Simulation summary

We ran r²SCAN+rVV10 on SiMe3(NHSiMe3) adsorbed on bare β-Mo2N(001) (adsorbed as the whole molecule, 0.69 per square nanometre) (remark: the surface is metastable, as it has a lower form; at best metastable, as a reacted form is lower in r2SCAN+rVV10) and found that its sum of the net atomic Bader charges over the adsorbate is -0.12 e and its ΔΦ_ads is -0.94 eV.
When the reaction Rh* + Hhfac(g) → Rh(hfac)* + 0.5 H2(g) at the added Rh atom (originally bonded to 3 Rh) on Rh(111) surface with an adatom (simulation cell with a 1.55 nm² cross-section parallel to the surface) is calculated with RPBE//r²SCAN+rVV10 (remark: not checked against measurements; its electronic state is in doubt; r2SCAN+rVV10's magnetism here may be an artefact), the reaction energy of ligand uptake is 0.68 eV.